First-principles data

Li2RhGa (F-43m), neutral Rh vacancy, 32-atom cell, from the pure elements
functional: HSE
remark: doubtful: it includes the strain energy of another functional's geometry
formation energy: 1.55 eV

monoclinic PtSn₂NbS₈ (P2/m), 2D form, layer number N = 1
functional: PET-OMat-S (machine-learned potential)
remark: doubtful: it includes the strain energy of another functional's geometry
formation energy: -0.47 eV per atom

tetragonal CoRu₅Ta₂ (P4/mmm)
functional: HSE
elastic constant C33: 388.4 GPa
elastic constant C44: 199.7 GPa
Poisson's ratio (Hill average): 0.321

monoclinic Sn₈Au₂Pd₃Ag (Pm)
functional: r²SCAN
formation energy: -0.24 eV per atom

trigonal WTaTi (P3m1), Mn-on-Ta substitution, sublattice concentration 1/9
functional: r²SCAN
substitution energy: 0.49 eV

tetragonal Ga₉TiSc₂ (P4/mmm)
functional: r²SCAN
density of states within about 0.4 eV of the Fermi level: 0.375 states/eV per atom

tetragonal SnHgCu₂Te₄ (I4̄2m), Zr-on-Hg substitution, sublattice concentration 1/4
functional: HSE
theoretical gap between filled and empty levels: 0.000 eV
net spin moment of the cell: 0.000 μB

orthorhombic Cu₂Pt₃Fe(010) surface (Cmmm), thickness t = 17.5 Å
functional: GGA-PBEsol
surface energy: 2.26 J/m²

orthorhombic SnZrS₂Se₂ (Pmn2₁)
functional: rVV10
lowest optical phonon at the zone centre (negative if imaginary): 19.01 cm⁻¹

HgZn2S3 (P21), (110) surface, 3.8 Å film
functional: LDA
electron affinity: 3.81 eV

Hf3Ti3C2N4 (P3m1), W substituting for Hf (site 3 of 3), 1 in 12
functional: r²SCAN
remark: doubtful
substitution energy: 2.73 eV

tetragonal Co₂CaP₂(100) surface (I4/mmm), thickness t = 7.6 Å
functional: r2SCAN+rVV10
work function: 4.19 eV

cubic BiRb₃(110) surface, thickness t = 6.3 Å
functional: r2SCAN+SOC
density of states within about 0.2 eV of the Fermi level: 0.504 states/eV per atom

monoclinic AgMgSe₂O₆ (C2/m), neutral O self-interstitial, pure-element reservoirs, 30-atom supercell
functional: GGA-PBEsol
formation energy: -0.40 eV

MgY5Sc4 (P4/mmm), (110) surface, 4.9 Å film
functional: WC
remark: doubtful: it includes the strain energy of another functional's geometry
surface energy: 1.16 J/m²

tetragonal V₂Sc(110) surface (I4/mmm), thickness t = 6.7 Å
functional: HSE
work function: 4.07 eV

TiCu4 (Pnma), (100) surface, 4.5 Å film
functional: LDA
remark: doubtful: it includes the strain energy of another functional's geometry
surface energy: 2.09 J/m²

Sn3Ge3Si10 (Cm), In substituting for Ge (site 1 of 3), 1 in 6
functional: r²SCAN
substitution energy: 0.75 eV

orthorhombic Ag₃Pt₁₃ (Amm2)
functional: r²SCAN
lattice constant a: 7.967 Å
lattice constant b: 7.940 Å
lattice constant c: 7.872 Å

rhombohedral HgCd₄STe₄ (R3m)
functional: HSE
theoretical smallest direct gap: 0.724 eV

tetragonal Pd₃NbMg₂ (P4/mmm)
functional: r2SCAN+D3(BJ)-ATM
formation energy: -0.56 eV per atom

MgYGe (I4/mmm)
functional: HSEsol
theoretical band gap: 0.00 eV

tetragonal AlPtLaSi₂(100) surface (I4mm), thickness t = 6.5 Å
functional: r²SCAN
density of states within about 0.2 eV of the Fermi level: 0.426 states/eV per atom

hexagonal Hf₄GePN₂ (P6̄m2), neutral He in an interstitial position, 32-atom supercell
functional: r²SCAN
density of states within about 0.4 eV of the Fermi level: 0.297 states/eV per atom